Computed values

At the optB86b-vdW level, a HfS₂ bilayer with antiparallel layers shifting laterally from AbC AcB to AbC BaC stacking order (under a vertical pressure of 4 GPa, sites lettered from the bottom, anions in capitals) (remark: not checked against measurements; sensitive to the choice of valence shells) shows a shear DW energy (FK model) of 1.101 eV/nm, a formation energy of a tensile domain wall within the FK model of 1.715 eV/nm and a width of a tensile stacking boundary according to the Frenkel-Kontorova model of 4.43 nm.

According to r2SCAN-D4/SMD//B3LYP-D4, the oxidation of the Si–Ge bond in Si(OSiH₃)₂(GeH₃)-GeH₃ (a cluster model of native-oxide-covered SiGe) by aqueous peracetic acid (3 further explicit waters, etchant at 1 mol/L, multistep oxidation) (remark: this method missed its lab check) has a free energy of the pre-reaction complex with respect to the isolated reactants at 25 °C of 24.2 kJ mol⁻¹, a Gibbs free energy of the intermediate (adduct) relative to the separated reactants at 25 °C of 54.1 kJ mol⁻¹, a Gibbs energy of the second transition state relative to the separated reactants (Ge-O forms, Si-Ge breaks, O-O breaks and 2 H transfers, 25 °C) of 44.0 kJ/mol and a ΔG_PC relative to isolated reactants (T = 25 °C) of -440.5 kJ mol⁻¹.

At the B2GP-PLYP-D3(BJ)//ωB97X-D3(BJ) level, the gas-phase DEA reaction SiH₂I + e⁻ → SiHI⁻ + H (remark: not checked against measurements) shows a thermochemical threshold E_th(0 K) of 1.05 eV.

According to detailed balance with unit sticking on RPBE//rev-vdW-DF2, RuO₄ adsorbed on the Ru(101̄1) surface (remark: the same calculation in rev-vdW-DF2 missed its lab check on binding energies; some starts fell apart, so it may be short-lived) has a log10(k_des/s⁻¹) at 200 °C of -29.3, a log10(k_des/s⁻¹) at 300 °C of -21.3 and a log10(k_des/s⁻¹) at 400 °C of -15.7.

At the r2SCAN on r2SCAN+rVV10 geometries level, an O atom (in O2; bonded to O, and to Si of the surface; one of 2 alike) of reacted O2 (inserted into a surface Si-Si bond) on Si₀.₅Ge₀.₅(100) surface with OH bound to the Si atom and H to the Ge atom of each dimer, on alternating sides of the row (coverage 0.82 per nm²) (remark: one random arrangement of the alloy; other products may be lower) shows a ground-state q_Bader(O) of -0.85 e and a CLS_max − CLS_min for O 1s over like atoms (initial state) of 0.21 eV.

According to B2GP-PLYP-D3(BJ)//ωB97X-D3(BJ), the gas-phase dissociative ionization e⁻ + AlHMe → AlH + CH3⁺ + 2 e⁻ (remark: not checked against measurements) has a thermochemical threshold E_th(0 K) of 11.72 eV.

According to transition-state theory on ωB97M-V//r2SCAN+rVV10, the reaction OH* + EtOH → OEt* + H2O (EtOH = ethanol) on amorphous TiO₂ with 4.1 OH per 100 Å² of surface (1.46 nm² cell, gas at 10 Pa) (remark: r2SCAN+rVV10 missed its lab check on sticking probabilities; a lower path may exist; one patch of a glass that a learned potential made; the saddle may be that of another motion) has a log10(r_net / s⁻¹) per site at 150 °C, competing reactions neglected of 1.3, a log10(r_net / s⁻¹) per site at 250 °C, competing reactions neglected of 1.9, a log10(r_net / s⁻¹) per site at 350 °C, competing reactions neglected of 2.2 and a log10(r_net / s⁻¹) per site at 450 °C, competing reactions neglected of 2.3.

At the ωB97M-V//ωB97X-D3(BJ) level, the gas-phase dissociation InF3(C2H4)⁺ (rearranged) → InF3 + C2H4⁺ (remark: not checked against measurements) shows a fragmentation energy at 0 K of 0.77 eV.

According to HSE06 + transition-state theory with a kT/h prefactor, a Si dangling bond (backed by two Si and one Ge, a model of the Pb1 centre) near the interface of SiO₂ on Si₀.₇₅Ge₀.₂₅(001) coherently strained to Si (1.0 Å into the Si0.75Ge0.25 from interface 1, total charge 0, reaction: Si-H + H′2 → Si-H′ + HH′) (remark: one path at one site in one model; this method missed its lab check) has a log10(k_f/s⁻¹) with zero-point energy correction at 125 °C of -19.6, a log10(k_f/s⁻¹) with zero-point energy correction at 400 °C of -6.1, a log10(k_rev/s⁻¹) with zero-point energy correction at 125 °C of -22.1 and a log10(k_rev/s⁻¹) with zero-point energy correction at 400 °C of -7.5.

According to RPBE on rescaled rev-vdW-DF2 geometries, Pt in place of one Mo atom in the top plane of the stepped Mo(321) surface (remark: the same calculation in rev-vdW-DF2 missed its lab check on pure metals) has a substitution energy E_sub (Pt on the Mo site, elemental solid reference states) of -1.23 eV and an impurity segregation energy, E(this site) − E(same site type 4.0 Å deep) of -1.53 eV.

At the DFT (LDA) level, P21/c Hf₀.₅Zr₀.₅O₂ (clamped to the polar phase's (001) plane at -3% biaxial strain, in its own lowest orientation, one quasi-random Hf16Zr16O64 cell) (remark: not checked against measurements) shows a one third of the trace of the static dielectric tensor at fixed strain of 17.4, a static permittivity normal to the film at fixed strain, with its long axis along the film's normal and its twofold axis in the film's plane of 14.9, a mean optical dielectric constant of 5.20, a smallest principal component of the clamped static dielectric tensor of 14.7, an intermediate principal value of the clamped static dielectric tensor of 18.1 and a largest principal static dielectric constant at fixed strain of 19.4.

According to ωB97M-V//ωB97X-D3(BJ), gaseous NOI (name: iodooxonitrogen) (remark: not checked against measurements) has a vertical ionization energy of 9.49 eV, an adiabatic IE of 9.00 eV, a vertical first electron affinity of 1.71 eV and an electron affinity (adiabatic, anion in loosely held pieces) of 2.63 eV.

According to rev-vdW-DF2, CHCC adsorbed on Al/Ni-terminated NiAl(110) has a shortest C-Ni distance (adsorbate C, surface Ni) of 1.88 Å, a shortest C-Al distance (adsorbate C, surface Al) of 2.02 Å, a largest C-C bond length inside the adsorbate of 1.38 Å and a carbon–hydrogen bond length in the adsorbate of 1.09 Å.

According to ωB97M-V//PBE0-D3(BJ), the gas-phase reaction Ge(OEt)4 + H2S → Ge(OEt)3(SH) + EtOH (remark: not checked against measurements; the barrier from the reactants' complex may be much higher) has a Δ‡H (one step, 298 K, from separated reactants) of 73.8 kJ mol⁻¹, a ΔG‡ (298 K, 1 bar), one step, relative to separated reactants of 122 kJ mol⁻¹, a ΔG‡ (500 K, 1 bar), one step, relative to separated reactants of 155 kJ mol⁻¹ and a ΔG‡ (700 K, 1 bar), one step, relative to separated reactants of 187 kJ mol⁻¹.

According to r2SCAN-D4//ωB97X-D3(BJ), the gas-phase EI fragmentation pathway C₂H₅Br + e⁻ → CH₃CHBr + H⁺ + 2e⁻ (parent molecule: bromoethane) has a thermochemical threshold E_th(0 K) of 17.53 eV.

At the transition-state theory on r2SCAN+rVV10 level, the reaction [C8H17O3P]H* + RuO4 → [C8H17O3P]ORuO2(OH)* at a full inhibitor layer of octylphosphonic acid (bound by OctPO3H2 + NH2* → PC8H18O3* + NH3; 4.3 per nm²) on amorphous Si₃N₄ surface with 4.3 NH₂ nm⁻² and 4.3 NH nm⁻² (1.16 nm² cell, gas at 10 Pa) (remark: not checked against measurements; its edge-sharing tetrahedra may be unusually reactive; one patch of a glass that a learned potential made; the slab has a lower form; with estimated vibrations) shows an Arrhenius E_a of the reaction from the adsorbed state at 250 °C of 0.91 eV, a log10(A / s⁻¹) for the reaction from the adsorbed state at 250 °C of 12.4, a lg(k/s⁻¹) for the reaction starting from the adsorbed state, 250 °C of 3.6, a log10 of the backward rate constant (s⁻¹) at 250 °C of -7.2 and a log10 of the reactive uptake coefficient at 250 °C of -8.3.